DFT results

With transition-state theory on r2SCAN+rVV10, we obtain for the reaction MoOF4 → MoOF3* + F* at a full inhibitor layer of aniline (bound by aniline → C6H6N* + ½ H2; 4.5 per nm²) on clean TiN(100) (1.78 nm² supercell, gas pressure 10 Pa) (remark: not checked against measurements; from a constrained structure, not a true saddle; the inhibitors move aside, over an unknown barrier; the top may be a constrained point on the way into the layer; with estimated vibrations) a log10 of the reaction probability at 400 °C of -7.9. With PBEsol on HSE06 geometries, we obtain for nitrogen in an interstitial position (N(i)) in HfZrO4 (Pc) (polar orthorhombic phase, Hf and Zr in alternate (001) planes, charge +2, spin 1/2, about C1 symmetry, nucleus: Hf with 7 O at 1.97 to 2.27 Å and 1 N at 2.37 Å, 2.37 Å from the atom with the most spin) a net spin within the atom's Voronoi cell of 0.024 electrons.